The ligand transfer O* + Hhfac → O-H* + hfac*, which hands hfac to a top Mg atom (originally bonded to 5 O) on clean MgO(100) surface (1.41 nm² supercell) was studied in r2SCAN+rVV10, where its zero-point correction to the reaction energy (from the separated reactants to the product) equals -0.02 eV.

the gas-phase reaction ZnF(OH) → Zn(OH) + F was studied in PBE0-D3(BJ), where its bond dissociation enthalpy at 298 K equals 495.7 kJ/mol and its reaction entropy at 298 K and 1 bar equals 134 J/(mol K).

A Ga atom (bonded to 4 O; 3.53 Å from the defect) at an O vacancy holding two H (charge +2; as one H on metal and a hydroxyl; the missing O was bonded to 3 Ga; nearest metals Ga at 1.6 Å, Ga at 2.0 Å, Ga at 2.3 Å, Zn at 3.1 Å and Ga at 3.2 Å) in amorphous gallium zinc oxide with an atomic Ga:Zn ratio of 2:1 was studied in r²SCAN (remark: such values missed their lab check; a learned potential made the glass), where its quadrupole coupling C_Q of ⁷¹Ga equals 22.6 MHz and its field-gradient asymmetry η equals 0.83.

Within transition-state theory on HSE06-D3(BJ)//r2SCAN+rVV10, (2,4-dimethylpentadienyl)(ethylcyclopentadienyl)ruthenium adsorbed on amorphous SiO$_2$ film surface with an areal OH density of 4.1/nm² (surface cell area 1.45 nm²) (remark: not checked against measurements; one patch of a glass that a learned potential made; the slab has a lower form) is found to have a Arrhenius activation energy of molecular desorption (250 °C) of 1.21 eV, a log10 of the rate constant of molecular desorption in s⁻¹ (150 °C) of 3.8, a log10 of the rate constant of molecular desorption in s⁻¹ (250 °C) of 6.6, a log10 of the rate constant of molecular desorption in s⁻¹ (350 °C) of 8.4 and a log10 of the rate constant of molecular desorption in s⁻¹ (450 °C) of 9.8.

Within HSE06 on r2SCAN geometries, nitrogen-doped SiGe (F-43m) with a dopant concentration of 7.3×10²⁰ atoms/cm³ (3.12% of the germanium replaced) (periodically doped ordered alloy, neutral dopants in the 3m-symmetric configuration, cell held at the pristine r2SCAN size and shape, no spin-orbit interaction) (remark: not checked against measurements; one dopant per cell can't show mixed charge states) is found to have a number of free carriers per dopant in the host's bands of 0.00.

AlEt3 adsorbed on bare rutile SnO2(110) (non-dissociative adsorption, θ = 0.78 nm⁻²) was studied in rev-vdW-DF2//r2SCAN+rVV10 (remark: not checked against measurements; the gap nearly closes, so it's sensitive to the cell and method; depends on the slab's thickness; counts from the monomer, though the vapour can be largely dimers; at best metastable, as a reacted form is lower in r2SCAN+rVV10), where its adsorption energy (negative if bound) equals -2.32 eV.

Al substituting for Co at the Σ11 (113)[1-10] symmetric tilt grain boundary in fluorite CoSi2 (one solute atom per 0.94 nm²) was studied in r²SCAN (remark: not checked against measurements; the host has moments that may be an artifact; the fracture surfaces are metastable), where its Rice-Wang change in the work of separation per solute atom (negative if embrittling) (solute left where the cleavage finds it) equals -1.27 eV, its change in the work of separation per area (solute left where the cleavage finds it) equals -0.22 J/m² and its free-surface segregation energy from a substitutional site in bulk CoSi2 (negative if bound) (solute left where the cleavage finds it) equals -2.16 eV.

The reaction triazole → C2H2N3* + H* (by C-H scission; triazole = 1,2,4-triazole) on clean (111) surface of copper (lateral cell area 0.88 nm², under 10 Pa of gas) was studied in transition-state theory on r2SCAN+rVV10 (remark: this method missed its lab check on sticking probabilities; assumes that the H is carried off; with estimated vibrations), where its log10 of the net rate per site in s⁻¹, ignoring competing reactions (150 °C) equals -0.5, its log10 of the net rate per site in s⁻¹, ignoring competing reactions (250 °C) equals -0.4, its log10 of the net rate per site in s⁻¹, ignoring competing reactions (350 °C) equals -0.3 and its log10 of the net rate per site in s⁻¹, ignoring competing reactions (450 °C) equals -0.2.

solid Cu(C14H28N3OS)2 (C14H28N3OS has SMILES CC(C)N(C(=O)N=C([S-])N(C(C)C)C(C)C)C(C)C) (molecular crystal, space group P$\bar{1}$, Z = 1 in the primitive cell) was studied in r2SCAN+rVV10//rev-vdW-DF2 (remark: the same calculation in rev-vdW-DF2 missed its lab check on differences between like compounds), where its static sublimation energy (no vibrations) equals 216.7 kJ/mol and its sublimation enthalpy at 298 K equals 214.2 kJ/mol.

The reaction H2 → H* + H* (on the surface's metal atoms) on W(110) surface covered by half a monolayer of oxygen on triply coordinated sites in a (2×1) pattern (surface cell area 1.13 nm²) was studied in RPBE//r2SCAN+rVV10 (remark: not checked against measurements), where its reaction energy (from the separated reactants to the adsorbed products) equals -0.63 eV.

An interstitial N atom (N$_\text{i}$) in zincite (zinc oxide) (charge +2, spin 1/2, about Cs symmetry, nucleus: O with 4 Zn at 1.93 to 1.98 Å, 4.17 Å from the atom with the most spin, mean of 2 alike) was studied in PBEsol on HSE06 geometries (remark: this charge is never the stable one), where its isotropic ¹⁷O hyperfine coupling a equals -3.47 MHz, its axial ¹⁷O hyperfine coupling b (A∥ = a + 2b) equals -1.04 MHz and its net spin on the atom (in its Voronoi cell) equals 0.006 electrons.

Within harmonic transition-state theory on RPBE//rev-vdW-DF2, the reaction Ta(N(CH3)2)4(NH)* → Ta(N(CH3)2)3(NH)* + N(CH3)2* on N-terminated ε-TaN(10-11) (remark: no saddle, as the path falls straight to the products) is found to have a log10 of the forward rate constant in s⁻¹ (200 °C) of 12.7, a log10 of the forward rate constant in s⁻¹ (300 °C) of 12.8, a log10 of the forward rate constant in s⁻¹ (400 °C) of 12.8 and a log10 of the backward rate constant in s⁻¹ (300 °C, per site at unit coverages) of -10.1.

a stack of pseudomorphic Ge on Si0.25Ge0.75(001) (at interface 1) was studied in r²SCAN (remark: the same calculation in HSE06 missed its lab check), where its valence band offset (VBM of Ge less that of Si0.25Ge0.75) equals 0.22 eV.

the gas-phase electron-impact dissociative ionization PHBr$_2$ + e⁻ → Br⁺ + PHBr + 2e⁻ was studied in ωB97M-V//ωB97X-D3(BJ) (remark: not checked against measurements), where its thermochemical threshold energy at 0 K equals 14.35 eV.

the bcc Mo Σ5 (310)[001] symmetrical tilt grain boundary containing H (interstitial, 1.27 solute atoms/nm²) was studied in r2SCAN + Landauer transport (remark: this method missed its lab check on pure metals' clean boundaries), where its specific resistance added to the clean boundary's equals 0.027 fΩ m², its specific resistance equals 0.693 fΩ m², its mean electron reflection probability equals 46.0 % and its Landauer conductance per area equals 0.6630 ×10¹⁵ S/m².

Within r²SCAN, an N dangling bond (backed by two Si) near the interface of Si2N2O on Si(001) (0.9 Å into the amorphous Si2N2O from interface 1, total charge +1, reaction: among the atoms of N-H + H on an anion, a step that breaks Si-H, Si-Si, Si-H and N-H and forms Si-Si, Si-N and H-H) (remark: one path at one site in one model; a more direct path may be much lower; an end point may not be fully relaxed; more than one step, with one saddle converged; not checked against measurements) is found to have a reverse barrier of 0.88 eV.

the polar dissociation of an isolated SiH$_2$I molecule to SiH$_2$⁺ and I⁻ by electron impact was studied in CCSD(T)//ωB97X-D3(BJ) (remark: not checked against measurements), where its thermochemical threshold energy at 0 K equals 8.35 eV.

Within rev-vdW-DF2, adsorbed BC on Ir(211) (remark: this method missed its lab check) is found to have a formation energy (against BH3(g), CH4(g) and H2(g)) of -0.65 eV.

GaN in the P63mc structure containing 9.2×10²⁰ tin impurities per cubic centimeter on 2.08% of the gallium lattice positions (periodically repeated neutral dopants, lattice constants fixed at the undoped r2SCAN values) was studied in r²SCAN (remark: not checked against measurements), where its mean linear lattice strain if the cell were freed equals 0.348 %, its lattice strain along c if the cell were freed equals 0.410 %, its lattice strain perpendicular to c if the cell were freed equals 0.317 %, its linear lattice strain per dopant density equals 3.80 Å³ and its calculated change in the band gap from the dopants' lattice strain alone equals -0.073 eV.

zinc blende ZnO doped with 75% Mg on the cation sites (fully relaxed, single Mg$_{36}$Zn$_{12}$O$_{48}$ SQS) was studied in r2SCAN+rVV10, where its volume per cation site equals 23.52 Å³.

Within RPBE-D3//r2SCAN+rVV10, 3-hexyne adsorbed on amorphous Al2O3 with 7.2 OH per nm² (non-dissociative adsorption, θ = 0.45 nm⁻²) (remark: not checked against measurements; one small patch, and a learned potential made the glass; the surface is metastable, as it has a lower form; a bond of the surface opens) is found to have an adsorption energy (negative if bound) of -0.91 eV.

V_O near the interface of SiO$_2$ and Si$_3$N$_4$, with SiO$_2$ on top (at a depth of 0.2 Å in amorphous SiO$_2$ from interface 2, 2-fold coordinated by Si) was studied in HSE06 (remark: one site in one model; shallow levels aren't counted; the defect moves or rebonds away from this site), where its stable charge with the Fermi level at the VBM of amorphous Si3N4 equals 2 e and its stable charge with the Fermi level at the CBM of amorphous Si3N4 equals 0.00 e.

A Zn atom (bonded to 4 O; 3.47 Å from the defect) at interstitial H (charge +1; as a hydroxyl; nearest metals Zn at 2.4 Å, Zn at 2.4 Å, Zn at 2.4 Å, Zn at 2.5 Å and Zn at 2.5 Å) in amorphous In-Zn oxide (In:Zn = 1:5) was studied in HSE06 on r2SCAN geometries (remark: such values missed their lab check; a learned potential made the glass), where its quadrupole coupling C_Q of ⁶⁷Zn equals -17.7 MHz.

Within scalar-relativistic Hartree-Fock, an isolated neutral K–Te atom pair (lowest electronic state found, relative to the separated-atom limit) (remark: not checked against measurements) is found to have an interaction energy (1.2 Å apart) of 88.88 eV, an interaction energy (1.3 Å apart) of 61.60 eV, an interaction energy (1.4 Å apart) of 42.91 eV, an interaction energy (1.5 Å apart) of 30.25 eV, an interaction energy (1.6 Å apart) of 21.68 eV and an interaction energy (1.8 Å apart) of 11.55 eV.